Calculated properties

* orthorhombic cobalt digermanide (Pnnm): DFT (r2SCAN) main component V_zz of the EFG tensor at Co -3.82 ×10²¹ V/m², cobalt electric field gradient (EFG) asymmetry parameter 0.25, Co quadrupolar coupling constant C_Q (absolute value) 38.8 MHz, position of the highest-frequency peak in the cobalt NQR spectrum 8.26 MHz, main component V_zz of the EFG tensor at Ge -17.2 ×10²¹ V/m², germanium electric field gradient (EFG) asymmetry parameter 0.58
* hexagonal ZnCr₄C₂As (P6̄m2): DFT (r2SCAN) main component V_zz of the EFG tensor at As -12.1 ×10²¹ V/m², arsenic electric field gradient (EFG) asymmetry parameter 0.00, As quadrupolar coupling constant C_Q (absolute value) 91.1 MHz, position of the highest-frequency peak in the arsenic NQR spectrum 45.5 MHz
* tetragonal Fe₅Ta₃B₂ (P4/mbm): DFT (r2SCAN) main component V_zz of the EFG tensor at B -0.31 ×10²¹ V/m², boron electric field gradient (EFG) asymmetry parameter 0.24, B quadrupolar coupling constant C_Q (absolute value) 0.301 MHz, position of the highest-frequency peak in the boron NQR spectrum 0.152 MHz
* KBa4Sb3O12 (Im-3m): DFT (r2SCAN) main component V_zz of the EFG tensor at K 0.00 ×10²¹ V/m², main component V_zz of the EFG tensor at Ba 2.61 ×10²¹ V/m², barium electric field gradient (EFG) asymmetry parameter 0.00, Ba quadrupolar coupling constant C_Q (absolute value) 14.9 MHz, position of the highest-frequency peak in the barium NQR spectrum 7.46 MHz, main component V_zz of the EFG tensor at Sb -37.9 ×10²¹ V/m²
* orthorhombic Re₂Lu₅C₇ (Cmmm): DFT (r2SCAN) main component V_zz of the EFG tensor at Re -43.7 ×10²¹ V/m², rhenium electric field gradient (EFG) asymmetry parameter 0.70, Re quadrupolar coupling constant C_Q (absolute value) 2049 MHz, position of the highest-frequency peak in the rhenium NQR spectrum 569 MHz
* AgIn3Sn2Se8 (R3m): r2SCAN+rVV10 main component V_zz of the EFG tensor at Ag -0.84 ×10²¹ V/m², silver electric field gradient (EFG) asymmetry parameter 0.00, main component V_zz of the EFG tensor at In -1.56 ×10²¹ V/m², indium electric field gradient (EFG) asymmetry parameter 0.82, In quadrupolar coupling constant C_Q (absolute value) 29.1 MHz, position of the highest-frequency peak in the indium NQR spectrum 4.58 MHz
* monoclinic WCaBaF₇ (P2₁/c): r2SCAN+U main component V_zz of the EFG tensor at Ba 5.89 ×10²¹ V/m², barium electric field gradient (EFG) asymmetry parameter 0.79, Ba quadrupolar coupling constant C_Q (absolute value) 33.6 MHz, position of the highest-frequency peak in the barium NQR spectrum 18.5 MHz, main component V_zz of the EFG tensor at Ca 1.58 ×10²¹ V/m², calcium electric field gradient (EFG) asymmetry parameter 0.69
* monoclinic Au₅Pd₂Ca₄ (P2/m): DFT (r2SCAN) main component V_zz of the EFG tensor at Pd 11.4 ×10²¹ V/m², palladium electric field gradient (EFG) asymmetry parameter 0.41, Pd quadrupolar coupling constant C_Q (absolute value) 181 MHz, position of the highest-frequency peak in the palladium NQR spectrum 52.8 MHz